| compound | symmetry | case | method | remark | result |
|---|---|---|---|---|---|
| hexagonal AlNTi₂ | P6₃/mmc, hexagonal | Hᵢ, another low-energy site, H coordinated by 3 Ti, 3 Al and 1 N, 2.03 Å from the nearest ideal Ti lattice site | r2SCAN | rough, from a coarse k-mesh | V_rel -0.1 Å3 |
| gas-phase dissociative electron attachment e⁻ + SiBr(NMe2)2 → SiBr(NMe2)⁻ + NMe2 | - | - | r2SCAN-D4//ωB97X-D3(BJ) | not checked against measurements | thermochemical threshold Eth(0 K) 1.43 eV |
| bare Cu(111) | - | inhibitor layer of methanethiol (bound by MeSH → CH3S* + ½ H2), 1.48 nm² cell, 0.7 molecules per nm² | r2SCAN+rVV10 | - | mean S–Cu bond distance between adsorbate and surface 2.40 Å; Bader charge of the largest adsorbed moiety of a molecule, averaged over the molecules -0.35 e; change in the cell's dipole moment from the uninhibited surface (positive if its positive end points outward) 0.26 e Å |
| neutral Ga atom interacting with a neutral Ge atom in vacuum | - | lowest state identified, atoms colliding head-on, vs. initial relative kinetic energy | scalar-relativistic CCSD(T) | not checked against measurements | r_min at 1 eV 1.812 Å; r_min at 3 eV 1.699 Å; r_min at 10 eV 1.494 Å; r_min at 30 eV 1.261 Å; r_min at 100 eV 1.004 Å; r_min at 300 eV 0.798 Å |
| cubic wolfram | Im3̄m, cubic | tin replacing tungsten at the pure edge (1/2)⟨111⟩ dislocation, b = 1/2⟨111⟩, line direction ⟨112⟩, slip plane (110), defect spacing of 7.7 Å along the line | r2SCAN on PBEsol geometries | this method missed its lab check | defect–dislocation interaction energy, with attraction counted as positive 1.69 eV |
| bixbyite In2O3 | Ia-3 | N on O's site next to Si on In's site, charge +1, spin 1/2, on the In site with 6 O at a mean 2.19 Å, about C1 symmetry, nucleus: O with 1 Si at 1.68 Å and 2 In at 2.44 to 2.45 Å, 2.86 Å from the atom with the most spin | DD-PBE0 on HSE06 geometries | this charge is never the stable one | isotropic ¹⁷O hyperfine constant A_iso -5.30 MHz; A_dip(¹⁷O) (A∥ = A_iso + 2A_dip) -4.48 MHz; eQV_zz/h at the ¹⁷O nucleus -4.61 MHz; N↑ − N↓ in the atom's Voronoi cell 0.024 electrons |
| Si(111), with one CH3 on each top Si atom | - | etch step (*Si)3Si(CH3) + HF(g) + HF(g) → (*Si)2SiF(CH3) + *SiH + HF(g) (HF breaking the Si-Si back bond, with a second HF as the proton's relay), 1.15 nm² cell | HSE06-D3(BJ)//r2SCAN+rVV10 | not checked against measurements; a better way to the gas may need less | energy required to desorb the volatile reaction product 0.28 eV |
| amorphous InGaZnO_x (In/Ga/Zn molar ratio 2/1/3) | - | Ga atom (bonded to 5 O at 1.87 to 2.19 Å), sample 2, generated by quenching, no defect introduced | LAK on r2SCAN geometries | such values missed their lab check; a learned potential made the glass; the sign means little, as η is near 1 | C_Q(⁷¹Ga) -16.8 MHz |
| wurtzite Al₀.₆₇Sc₀.₃₃N with Zn on 8.33% of the cation sites and O on 8.33% of the anion sites | - | stress-free, Al₂₈Sc₁₆Zn₄N₄₄O₄ SQS supercell, one configuration | LDA | not checked against measurements | unit-cell dimension a 3.268 Å; c-axis lattice parameter 4.857 Å |
| tetragonal ZrO₂:Ce (P42/nmc, Ce at 18.8% of cations) | - | stress-free, Zr₂₆Ce₆O₆₄ SQS supercell, one configuration | r2SCAN+rVV10 | - | mean BEC of Ce 5.46 e; mean BEC of Zr 5.54 e; mean BEC of O -2.76 e |
| amorphous HfO₂ with 6.7 OH/nm² | - | reaction O-H* + Hf(MeCp)2Me(OMe) → O-Hf(MeCp)2Me* + MeOH (Hf(MeCp)2Me(OMe) = methoxo(methyl)bis(methylcyclopentadienyl)hafnium) at a full inhibitor layer of (dimethylamino)trimethylsilane (bound by SiMe3(NMe2) + H* → SiC3H9* + C2H7N; 2.5 per nm²), less one molecule per cell,, at a gas pressure of 10 Pa, in a 1.19 nm² simulation cell | transition-state theory on HSE06-D3(BJ)//r2SCAN+rVV10 | not checked against measurements; one patch of a glass that a learned potential made; with estimated vibrations | common logarithm of the net per-site reaction rate in s⁻¹ at 150 °C, competition from other reactions ignored -9.5; common logarithm of the net per-site reaction rate in s⁻¹ at 250 °C, competition from other reactions ignored -8.2; common logarithm of the net per-site reaction rate in s⁻¹ at 350 °C, competition from other reactions ignored -7.8 |
| Pca2_1 ZrO₂ (001) slab in vacuum (6 cation layers) | - | polar axis along c, uptake of 1 H₂O per face per 27 Å² cell, face polarity as cut | HSE06 on r2SCAN+rVV10 geometries | not checked against measurements; the film left that phase as it relaxed, and what it became depends on the search | slab energy in excess of the bulk crystal and free H₂O at 0 K, divided by the total area of both surfaces 0.428 J/m2; E − E_ref (ref.: bulk monoclinic P21/c with isolated H₂O at 0 K) 181.5 meV per cation |